Crystal & System & Theory & Remark & Difference in vacancy-mediated diffusion activation energy from Nb self-diffusion, taken as barrier difference less vacancy binding energy [eV] \\
\hline
P on Nb's site in amorphous Ni60Nb40 & mean over sites & PBEsol on r²SCAN geometries & the same calculation in r2SCAN missed its lab check; a learned potential made the glass; some hops differ from the host atom's; only 1 site gave a value; sites were chosen for an easy hop of the host's atom & -0.60 \\